Computed values

## C₁₈H₁₂N₆NiS₄ (space group P-1), at 3 GPa
HSE06+D3(BJ) results
computed E_gap: 1.98 eV